First-principles data

| Crystal | Method | Remark | Result |
|---|---|---|---|
| gas-phase reaction Ti(nPr)(OMe)3 → TiH(OMe)3 + propene | ωB97M-V//PBE0-D3(BJ) | not checked against measurements | reaction enthalpy change, ΔH$_{rxn}$ (298 K) 109.3 kJ mol⁻¹; G(products) − G(reactants) at 298 K and 1 bar 61 kJ mol⁻¹; G(products) − G(reactants) at 500 K and 1 bar 26 kJ mol⁻¹; G(products) − G(reactants) at 700 K and 1 bar -10 kJ mol⁻¹ |
| V_O–H complex with a single H in a-InGaZnO$_4$ (quenched at 270 K/ps) | DD-PBE0 | a learned potential made the glass; not checked against measurements | reaction energy per H for filling the vacancy with H from H$_2$(g), standard deviation over sites (q = 0 empty, q = +1 filled, E$_F$ at CBM) 0.30 eV; reaction energy per H for filling the vacancy with H from H$_2$(g), standard deviation over sites (q = +2 empty, q = +1 filled, E$_F$ at CBM) 0.52 eV |